Calculated properties

With HSE06 at r2SCAN's lattice, we obtain for Hf on Y's site next to interstitial H in cubic Y2O3 (space group Ia-3) (charge -1, C1 symmetry, local vibrational mode: the highest of 3) a harmonic vibrational frequency of 1169 cm-1. With HSE06-D3(BJ)//r2SCAN+rVV10, we obtain for the ligand transfer F* + Si(CH3)3(NMe2) → NMe2* + SiF(CH3)3, which hands NMe2 to a top Hf atom (originally bonded to 5 F and 3 O) on fluorinated m-HfO2(-111), F areal density 18.3 × 10¹⁴ cm⁻² (in-plane supercell area: 1.31 nm2) (remark: not checked against measurements; the starting site has a lower form; the surface is metastable, as it has a lower form) a reactant adsorption energy before reaction (negative means binding) of -0.73 eV, an energy change of reaction, separated reactants to products after desorption of 0.01 eV, an E(adsorbed products) − E(separated reactants) of -0.47 eV, an energy change on desorption of the gaseous product of 0.48 eV and a ΔE (separated reactants → separated products, most stable surface structure found) of -0.15 eV. Calculations on a Si dangling bond (backed by three C) with N in place of the Si near the interface of SiO2 on 4H-SiC(11-20) (0.8 Å into the 4H-SiC from interface 2) with TASK (remark: one site in one model; the same calculation in HSE06 missed its lab check) yield a trap energy ET − EV for the +1/0 transition, with EV of 4H-SiC of 0.71 eV and a trap energy ET − EV for the 0/-2 transition, with EV of 4H-SiC of 2.85 eV. Calculations on gaseous GaMe2(NEt2) (name: (diethylamido)dimethylgallium) with binary-encounter-Bethe (BEB) theory on G0W0 levels//ωB97X-D3(BJ) (remark: not checked against measurements) yield a total electron-impact ionization cross section at 70 eV of 24.3 Å², a total electron-impact ionization cross section at 100 eV of 23.6 Å², a total electron-impact ionization cross section at 200 eV of 18.8 Å², a total electron-impact ionization cross section at 500 eV of 11.2 Å² and a total electron-impact ionization cross section at 1000 eV of 6.90 Å². Calculations on Ag on Ga's site in zinc-blende GaSb (space group F-43m) (with the pure elements as reservoirs) with rev-vdW-DF2 with HSE06 band edges (remark: an unsure finite-size correction; not checked against measurements) yield a defect formation energy E^f for a mid-gap Fermi level of 1.35 eV and a favored charge state for the Fermi level at the gap center of -2 e. Calculations on a Ga atom (neighbours O at 1.83, 1.90, 1.94, 1.99 and 2.05 Å; nearest metal Ga at 2.89 Å; 2.41 Å from the defect) at interstitial H (charge +1; as a hydroxyl; nearest metals Ga at 2.4 Å, Ga at 2.4 Å, Ga at 2.8 Å, Zn at 3.0 Å and Ga at 3.1 Å) in amorphous oxide with a metal composition of In:Ga:Zn = 1:4:1 with LAK on r2SCAN geometries (remark: such values missed their lab check; a learned potential made the glass) yield a nuclear quadrupole coupling constant C_Q of ⁷¹Ga of 21.9 MHz and an asymmetry parameter η of the electric field gradient tensor of 0.60. Calculations on cleavage fracture on (0001) planes in molybdenum monocarbide (space group P-6m2, no. 187) (structure type: WC, bulk layer spacing at the cut: 1.41 Å, terminations of the two faces: Mo/C) with PBEsol on rescaled r2SCAN geometries (remark: not checked against measurements) yield a relaxed work of separation W_sep in the 1×1 surface cell (both surfaces combined) of 9.83 J/m², a rigid W_sep (both faces together, unrelaxed) of 11.86 J/m² and a critical stress σc for rigid cleavage, estimated at the r²SCAN peak-stress opening of 89.8 GPa. With r2SCAN+rVV10, we obtain for a Pca2_1 ZrO2 (010) slab in vacuum (2 cation layers) (polar axis [001], F-substituted surfaces, 2 O per 27 Å² on each face exchanged for 2 F apiece) (remark: not checked against measurements; it may have no barrier to the lower form; only metastable) an effective coordination number (ECN) in cation layer 1 from the surface, top and bottom averaged of 6.2. With a mean-field microkinetic model on rev-vdW-DF2 (worse than guessing on published processes), we obtain for thermal ALD of Cu on the (111) surface of Cu from Cu(P(CH3)3)(C5H5), then HCOOH (doses: 10 Pa for 2 s then 100 Pa for 10 s, with 5 s purges) (remark: this model missed its lab check; the precursor already loosens a ligand as it lands; the model has no sink for the precursor's carbon, so any that stays limits growth; no sign that the precursor is stable; the precursor may go on decomposing, so the real window may end far lower; the film may be impure) an ALD window upper limit (scan range 50–400 °C) of 400 °C. Calculations on the 4H-SiC(0001) surface with every top-layer Si capped by one H, after 12.2 H per nm² are exchanged for Cl (in-plane supercell area: 0.98 nm2) with r2SCAN+rVV10 (remark: a rebuilt layer, which a real surface needn't reach; on the hexagonally stacked one of this polytype's two terraces) yield an average Bader charge on added Cl atoms coordinated to 1 Si of -0.77 e and a mean Cl-Si bond length for added Cl bonded to 1 Si of 2.023 Å. Calculations on the etch step (*Si)2(*SiH)Si• + XeF2(g) → (*Si)2(*SiH)SiF + XeF(g) (the dangling bond taking F from XeF2) on (2×1)-reconstructed Si(100) surface with each dimer atom capped by a single H (lateral cell size: 1.18 nm²) with RPBE//r2SCAN+rVV10 (remark: r2SCAN+rVV10 missed its lab check on barriers; no saddle was found; other bonds change too; semilocal DFT tends to lower or remove radicals' barriers) yield an overall activation barrier including desorption (largest uphill energy difference from any state to a later one) of 2.45 eV. With r2SCAN+rVV10, we obtain for a loss peak (mostly the Ge-H stretch of GeH bonded to three Ge; the higher in wavenumber of 2 such) in the infrared difference spectrum (after less before, reacting groups only, field normal to the surface, 20 cm-1 line width) of the step BH3(g) → BH2* + H* (at two bonded surface atoms (bare Ge and bare Ge)) on otherwise H-terminated Ge(110) (slab model with a cell area of 1.4 nm²) (remark: not checked against measurements; the product may have lower forms) a magnitude of the negative IR difference peak per cell, as the intensity of one line of equal height of 12 km/mol. Calculations on a tantalum interstitial in cubic lanthanum sesquioxide with DD-RSH-CAM (remark: a lower state may be missing; an unsure finite-size correction; a charge may not be stable; this method missed its lab check on levels) yield a zero-phonon transition energy for hole capture by the q = +4 defect of 4.23 eV, a relaxation energy E_rel (hole capture, initial charge +4) of 1.32 eV, a mean phonon energy of the q → q + 1 hole-capture transition with q = +4 of 61 meV, a lower bound to the Huang-Rhys S factor for hole capture at a centre in charge state +4 of 21.5, a classical barrier for nonradiative hole capture in charge state +4 of 1.61 eV and an emission peak energy for radiative hole capture in charge state +4 of 2.91 eV. With r2SCAN on r2SCAN+rVV10 geometries, we obtain for intact adsorbed SiCl2 on Ir(111) (clean surface) (surface coverage 0.98 nm⁻²) (remark: at best metastable, as a reacted form is lower) a work function Φ of the adsorbate/substrate system of 5.45 eV. Calculations on a vanadium-for-zinc substitution in wurtzite zinc monoxide (space group P63mc, no. 186) (defects with charge +1 and 2 unpaired electrons, no phonon scattering by free carriers, mean over crystal directions) with r2SCAN + T-matrix and Boltzmann transport (remark: this method missed its lab check on dopants that give free carriers; the defect's scattering is probably a little low; leaves out scattering by the defect's spin or reorientation) yield a defect density threshold for 10% suppression of κph at T = 300 K of 1.1e+20 per cm³. Calculations on an In atom (bonded to 6 O at 2.06 to 2.46 Å) in amorphous In-Ga-Zn oxide (In:Ga:Zn = 10:1:1) (defect-free, quenched sample 7) with r2SCAN with semicore states (remark: such values missed their lab check, which had only other elements; a learned potential made the glass) yield an indium-115 quadrupolar coupling C_Q of -303 MHz.